DFT results

the CH₂N* → HCN* + H* step on Al-terminated D0₂₃-ZrAl₃(110) was studied in rev-vdW-DF2 (remark: this method missed its lab check), where its activation energy from the adsorbed reactant equals 1.21 eV.